Calculated properties

Calculations on the (001) surface plane of Al2 O3 (P2$_{1}$/c) (5.0-Å-thick slab) with r2SCAN yield a calculated minimum vertical band gap of 4.615 eV. In the lab, bulk Al2 O3 (α, R-3c) shows a band gap of 8.8 eV (direct).